Computed values

Q: What does optB86b-vdW on r²SCAN geometries give for a Cr(W) center in W2C (space group P-31m)?
A: The local magnetic moment on Cr is 1.27 μ_B.

Task: estimate the optB86b-vdW on r²SCAN geometries result for a Cr(Ti) center in TiC (space group Fm-3m).
Answer: local magnetic moment on Cr 0 μ_B